First-principles data

ordered BeSe0.5S0.5 in I-42d, No. 122
functional: r²SCAN
ordinary refractive index: 2.300
nc: 2.300

BaAu2SiSeS3 in P1
functional: r²SCAN
refractive index for light polarized at θ = 67° from z and φ = −91° from x: 2.380
refractive index for light polarized at θ = 24° from z and φ = 103° from x: 2.446
refractive index for light polarized at θ = 85° from z and φ = 1° from x: 2.612

AsBePSn in I212121, No. 24
functional: r²SCAN
refractive index for light polarized along the a axis: 3.304
nb: 3.292
nc: 3.186

MgHg2Te3 (magnesium mercury telluride) in Cmc21, No. 36
functional: r²SCAN
refractive index for light polarized along the a axis: 2.938
nb: 2.961
nc: 2.982